Ni5SbSe2 in I4/mmm by r2SCAN+rVV10 => volume 15.2 Å³ per atom